Calculated properties

According to MACE-MPA-0 (machine-learned potential), hexagonal ZrNiSi (P$\bar{6}$2m) has a G$_{VRH}$ of 82.04 GPa, a Hill-averaged Young's modulus of 211.7 GPa, an elastic stiffness c11 of 238.0 GPa, an elastic stiffness c12 of 122.5 GPa, an elastic stiffness c13 of 131.4 GPa and an elastic stiffness c33 of 269.8 GPa.